crystal; symmetry; case; expt.; functional; remark; bulk modulus [GPa]
LuRu3Si2; P6/mmm; -; -; PET-MAD-S 1.6 (machine-learned potential); -; 198
KBiO3; Pm-3m; lattice fixed to that of KNbO3; -; DFT (PBEsol); -; 205
CdFe2O4; I4_1/amd; -; -; PET-OMat-S (machine-learned potential); doubtful; 148
Na2Mg2CS; P4mm; -; -; DFT (PBEsol); -; 44
GaN; -; -; bulk modulus = 210 GPa (wurtzite, 300 K, adiabatic, from the measured elastic constants); DFT-LDA; -; 215
Na2BeSiO4; Pc; -; -; MACE-MPA-0 (machine-learned potential); -; 89
Mn4N; Pm-3m; -; -; DFT (PBEsol); -; 245
Ta2Nb2WB5; R-3m; -; -; PET-OMat-S (machine-learned potential); -; 250
IrCo2Ni; P-6m2; -; -; PET-OMat-S (machine-learned potential); -; 203
MgCdAsCl; P3m1; -; -; PET-OMat-S (machine-learned potential); -; 29
B2Te5; I4/m; -; -; DFT (PBE); -; 20
TaNbN; P3m1; -; -; DFT (PBE); -; 252
MgZn5S6; Pmm2; -; -; DFT (PBEsol); -; 75
HfZrCo6B; P4mm; -; -; SevenNet-0 (machine-learned potential); doubtful: it relaxed to a cell whose proportions differ from the given one's by over 8%; 184
Al3PAs2; P6_3mc; -; -; PET-OMat-S+D3(BJ) (machine-learned potential); -; 78
Sn2Si3CGe4; Imm2; -; -; PET-OMAD-S (machine-learned potential); -; 78
Sr2ScNbO6; P4/mmm; -; -; DFT (PBE); -; 148
YVO3; Pm-3m; -; -; DFT (PBE); not the ground state; 136
ZnTe; -; -; bulk modulus = 50.9 GPa; DFT (PBEsol); -; 50
tetragonal rutile SnO2; -; -; bulk modulus = 212.3 GPa (rutile); rigid-ion Morse (force field); -; 213
Au; -; -; bulk modulus = 167 GPa; revPBE; -; 126
Ba2PbSn3O9; P4/mmm; -; -; MACE-MPA-0 (machine-learned potential); -; 136
B2NP; P-6m2; -; -; GFN1-xTB (tight binding); doubtful: it relaxed to a cell whose proportions differ from the given one's by over 8%; 107
HgZn2STe2; P3m1; -; -; Stillinger-Weber (force field); -; 68